First-principles data

Calculations on P21/c HfO2 co-doped with 6.25% Al and 3.12% Si on the cation sublattice, charge-compensated by vacancies on 1.56% of O sites (fully relaxed, single Hf29Al2SiO63 SQS) with LDA (remark: not checked against measurements) yield an energy relative to the polar o-phase (Pca2_1) of -31.7 meV per formula unit.

With PBEsol, we obtain for O-deficient, Zn-doped monoclinic ZrO2 (P21/c), 9.38% of cation sites holding Zn and 4.69% of O sites empty for charge neutrality (fully relaxed, single Zr29Zn3O61 SQS) (remark: not checked against measurements) an energy relative to the polar o-phase (Pca2_1) of -44.6 meV per formula unit.

Calculations on non-polar orthorhombic (Pbcn) HfO2 with Lu on 3.12% of the cation sites and Ta on 3.12% of the cation sites (stress-free, one quasi-random Hf30LuTaO64 cell) with HSE06 on r²SCAN+rVV10 geometries (remark: not checked against measurements) yield an energy relative to the polar o-phase (Pca2_1) of -7.7 meV per formula unit.

With LDA, we obtain for 50 cat% Zr-doped t-HfO2 (P42/nmc) with dopants filling, one after another, neighboring cation layers normal to the polar-phase a axis (variable-cell relaxation to zero stress, Hf16Zr16O64 supercell) (remark: the same calculation in r2SCAN+rVV10 missed its lab check) an energy relative to the polar o-phase (Pca2_1) of 39.4 meV per formula unit.

With LDA, we obtain for m-ZrO2 (P21/c) with Ge on 6.25% of cation sites, dopants filling adjacent cation planes in turn normal to the polar-phase b axis (variable-cell relaxation to zero stress, Zr30Ge2O64 supercell) (remark: not checked against measurements) an energy relative to the polar o-phase (Pca2_1) of -32.9 meV per formula unit.

Calculations on the antipolar Pbca phase of HfO2 with 9.38% Ti substitution on the cation sublattice (fully relaxed, single Hf29Ti3O64 SQS) with r²SCAN (remark: not checked against measurements) yield an energy relative to the polar o-phase (Pca2_1) of -9.1 meV per formula unit.

With PBEsol, we obtain for antipolar orthorhombic (Pbca) HfO2 with Zr on 75% of the cation sites, with the dopants filling adjacent cation planes in turn, normal to the polar phase's c axis (variable-cell relaxation to zero stress, Zr24Hf8O64 supercell) (remark: not checked against measurements) an energy relative to the polar o-phase (Pca2_1) of -12.5 meV per formula unit.

Calculations on tetragonal (P42/nmc) ZrO2 co-doped with Ga on 6.25% and Sc on 6.25% of the cation sites, with compensating vacancies on 3.12% of the O sites (fully relaxed, single Zr28Ga2Sc2O62 SQS) with r²SCAN (remark: the same calculation in r2SCAN+rVV10 missed its lab check; the polar phase is strongly distorted) yield an energy relative to the polar o-phase (Pca2_1) of -23.0 meV per formula unit.